DFT results

1. InAg (C2/m), (100) slab, 14.3 Å thick film: optB88-vdW electronic density of states near the Fermi level (within about 0.2 eV) 0.324 states/eV per atom
2. tantalum arsenide (TaAs), film, in (100) orientation,, thickness of about 9 Å, with substitution of the outermost As by Si: RPBE electronic density of states near the Fermi level (within about 0.2 eV) 0.679 states/eV per atom
3. PdTa2S2Se4 (C2/m), sheet, 1 layer: vdW-DF-C09 electronic density of states near the Fermi level (within about 0.2 eV) 0.155 states/eV per atom
4. SnGe3 (R3m): RPBE electronic density of states near the Fermi level (within about 0.2 eV) 0.070 states/eV per atom
5. titanium aluminide (TiAl), film, in (110) orientation,, thickness ≈ 8 Å, indexed as {100} in the underlying cubic cell, Ga substituted for the outermost Al: PBE electronic density of states near the Fermi level (within about 0.2 eV) 0.973 states/eV per atom, spin polarisation near the Fermi level 3.95 %, maximum local spin moment 0.426 μB
6. NbTaTiC3 (Imm2), (010) slab, 8.8 Å thick film: PBEsol electronic density of states near the Fermi level (within about 0.2 eV) 0.243 states/eV per atom
7. AlTh2 (I4/mcm), (101) slab, 11.2 Å thick film: r2SCAN+SOC electronic density of states near the Fermi level (within about 0.2 eV) 1.185 states/eV per atom
8. ZrHf4N5 (Immm): rev-vdW-DF2 electronic density of states near the Fermi level (within about 0.2 eV) 0.294 states/eV per atom
9. V2Nb4C3N3 (C2/m), (100) slab, 4.6 Å thick film: PBE electronic density of states near the Fermi level (within about 0.2 eV) 0.537 states/eV per atom
10. CuAgCo (P3m1), (11-20) slab, 4.0 Å thick film: PBEsol (remark: not the ground state) electronic density of states near the Fermi level (within about 0.2 eV) 0.871 states/eV per atom, spin polarisation near the Fermi level -61.85 %, maximum local spin moment 1.858 μB
11. Cu3Ni2 (R-3m): PBEsol electronic density of states near the Fermi level (within about 0.2 eV) 0.678 states/eV per atom
12. TiGeSi (Fdd2), (100) slab, 3.7 Å thick film: LDA electronic density of states near the Fermi level (within about 0.2 eV) 0.650 states/eV per atom
13. AlIn6 (C2/m): r2SCAN+D3(BJ)-ATM electronic density of states near the Fermi level (within about 0.2 eV) 0.429 states/eV per atom
14. MnP-type chromium monophosphide, (010) slab, 9.1 Å thick film: r²SCAN (remark: doubtful) electronic density of states near the Fermi level (within about 0.2 eV) 0.827 states/eV per atom
15. MoWC (P3m1), (11-20) slab, 4.6 Å thick film: PBE electronic density of states near the Fermi level (within about 0.2 eV) 0.883 states/eV per atom
16. PdPtSbSn (P3m1): PBE electronic density of states near the Fermi level (within about 0.2 eV) 0.431 states/eV per atom, average Fermi velocity 7.170 10⁵ m/s
17. NiFe (R-3m), (10-10) surface, 5.7 Å film: LDA electronic density of states near the Fermi level (within about 0.2 eV) 1.215 states/eV per atom, spin polarisation near the Fermi level -64.13 %, maximum local spin moment 2.742 μB
18. Ag5Li2 (C2/m), (100) slab, 9.7 Å thick film: PBE electronic density of states near the Fermi level (within about 0.2 eV) 0.308 states/eV per atom
19. MoW4 (R-3m), (0001) slab, 9.1 Å thick film: AM05 electronic density of states near the Fermi level (within about 0.2 eV) 0.703 states/eV per atom
20. NiCoSi2 (P2_1), (001) slab, 4.4 Å thick film: PBEsol electronic density of states near the Fermi level (within about 0.2 eV) 0.536 states/eV per atom
21. B20 manganese monosilicide: WC electronic density of states near the Fermi level (within about 0.2 eV) 0.656 states/eV per atom, spin polarisation near the Fermi level -40.56 %, maximum local spin moment 0.965 μB; vs observed: ordered moment = 0.4 μB (B20, for Mn, approximate, helical ordered state)
22. WC-type niobium mononitride, (11-20) slab, 5.9 Å thick film: PBEsol electronic density of states near the Fermi level (within about 0.2 eV) 0.605 states/eV per atom
23. CoRh (R-3m), (11-20) slab, 6.5 Å thick film: r²SCAN electronic density of states near the Fermi level (within about 0.2 eV) 0.812 states/eV per atom, spin polarisation near the Fermi level -62.09 %, maximum local spin moment 2.163 μB
24. NiFeTe2 (P-3m1), (11-20) slab, 7.8 Å thick film: PBE (remark: doubtful) electronic density of states near the Fermi level (within about 0.2 eV) 0.852 states/eV per atom
25. L12 Pd3Fe: PBE electronic density of states near the Fermi level (within about 0.2 eV) 0.848 states/eV per atom, average Fermi velocity 3.093 10⁵ m/s, spin polarisation near the Fermi level -46.80 %, maximum local spin moment 3.300 μB; vs observed: ordered moment = 2.73 μB (AuCu3 type, for Fe, literature value, atomic order possibly incomplete)
26. NiPd, film, in (100) orientation,, thickness ≈ 13 Å, indexed as {111} in the underlying cubic cell, Au substituted for the outermost Pd: LDA (VWN) electronic density of states near the Fermi level (within about 0.2 eV) 1.526 states/eV per atom, spin polarisation near the Fermi level -72.29 %, maximum local spin moment 0.792 μB
27. CoNiSi4 (P4/mmm), (101) surface, 9.2 Å film: PBEsol electronic density of states near the Fermi level (within about 0.2 eV) 0.218 states/eV per atom
28. SrCaNi4As4 (C2/m), (010) surface, 4.1 Å film: PBEsol electronic density of states near the Fermi level (within about 0.2 eV) 0.542 states/eV per atom
29. L11 CuNi, (11-20) slab, 3.7 Å thick film: PBEsol electronic density of states near the Fermi level (within about 0.2 eV) 1.637 states/eV per atom
30. WGe (P2_13), (001) slab, 12.5 Å thick film: PBEsol electronic density of states near the Fermi level (within about 0.2 eV) 0.595 states/eV per atom
31. iridium ditelluride (IrTe2) (C2/m): PBE electronic density of states near the Fermi level (within about 0.2 eV) 0.194 states/eV per atom
32. VZrC2 (R-3m), (10-10) slab, 4.5 Å thick film: PBEsol electronic density of states near the Fermi level (within about 0.2 eV) 0.805 states/eV per atom